Simulation summary

r2SCAN+rVV10 predicts that lone gold adatom on suspended monolayer 1H-MoSe$_2$ with a molybdenum monovacancy (at the top of the penetration barrier) has a structural deformation energy of the sheet of 0.53 eV.